With r²SCAN, we obtain for ZnCu$_{2}$SiTeSe$_{3}$ (Cm) (temp. 300 K) a frequency below which heat is carried (50%) of 32 cm-1 and a frequency below which heat is carried (90%) of 71 cm-1.
Calculations on willemite-type zinc germanate (temp. 300 K) with r²SCAN yield a frequency below which heat is carried (50%) of 49 cm-1 and a frequency below which heat is carried (90%) of 115 cm-1.
With r2SCAN+U, we obtain for CoMnSeO6 (C2/c) (at 600 K) a frequency below which heat is carried (50%) of 107 cm-1 and a frequency below which heat is carried (90%) of 250 cm-1.
Calculations on zirconium tetrachloride (P2/c) (temp. 300 K) with r2SCAN+rVV10 yield a frequency below which heat is carried (50%) of 31 cm-1 and a frequency below which heat is carried (90%) of 136 cm-1.
With r²SCAN, we obtain for GaSrPO (P6$_{3}$mc) (temp. 300 K) a frequency below which heat is carried (50%) of 70 cm-1 and a frequency below which heat is carried (90%) of 150 cm-1.
Calculations on Fe$_{2}$CaPN (Cmcm) (temp. 600 K) with r²SCAN yield a frequency below which heat is carried (50%) of 98 cm-1 and a frequency below which heat is carried (90%) of 197 cm-1.
Calculations on Sn$_{7}$Ti$_{3}$O$_{20}$ (Cmmm) (temp. 300 K) with r²SCAN yield a frequency below which heat is carried (50%) of 84 cm-1 and a frequency below which heat is carried (90%) of 186 cm-1.
With r²SCAN, we obtain for nickel indium sulfide (Imma) (temp. 600 K) a frequency below which heat is carried (50%) of 38 cm-1 and a frequency below which heat is carried (90%) of 101 cm-1.
Calculations on VP$_{2}$O$_{7}$ (Fdd2) (temp. 600 K) with r2SCAN+U yield a frequency below which heat is carried (50%) of 100 cm-1 and a frequency below which heat is carried (90%) of 717 cm-1.
Calculations on BiSr$_{3}$As (Pmmn) (temp. 300 K) with r2SCAN+rVV10 yield a frequency below which heat is carried (50%) of 60 cm-1 and a frequency below which heat is carried (90%) of 130 cm-1.
With r²SCAN, we obtain for Lu$_{2}$CuS$_{2}$O$_{14}$Te$_{2}$ (P$\bar{1}$) (temp. 300 K) a frequency below which heat is carried (50%) of 39 cm-1 and a frequency below which heat is carried (90%) of 170 cm-1.
Calculations on W$_{3}$Ti (Fm$\bar{3}$m) (temp. 300 K) with r²SCAN yield a frequency below which heat is carried (50%) of 83 cm-1 and a frequency below which heat is carried (90%) of 132 cm-1.
With r²SCAN, we obtain for La2CuSnO6 (P21/m) (at 300 K) a frequency below which heat is carried (50%) of 47 cm-1 and a frequency below which heat is carried (90%) of 216 cm-1.
Calculations on W$_{2}$ZnLi$_{2}$O$_{8}$ (P$\bar{1}$) (temp. 600 K) with r²SCAN yield a frequency below which heat is carried (50%) of 64 cm-1 and a frequency below which heat is carried (90%) of 583 cm-1.
Calculations on TmTlS$_{2}$ (R$\bar{3}$m) (temp. 300 K) with r2SCAN+rVV10 yield a frequency below which heat is carried (50%) of 66 cm-1 and a frequency below which heat is carried (90%) of 130 cm-1.
With r²SCAN, we obtain for AlMg$_{14}$CuO$_{16}$ (Pmmm) (temp. 300 K) a frequency below which heat is carried (50%) of 85 cm-1 and a frequency below which heat is carried (90%) of 349 cm-1.